compound  system  functional  remark  adsorption energy of the unreacted molecule (negative = exothermic) [eV]  reaction energy relative to the separated reactants [eV]
Si(100)-(2×1) passivated with one H per dimer atom (two per dimer)  etch step (*Si)2(*SiH)SiH + HF(g) → (*Si)2SiHF + *SiH2 (HF breaking the Si-Si dimer bond), cell area 1.18 nm²  r²SCAN+rVV10  not checked against measurements  -0.23  -1.25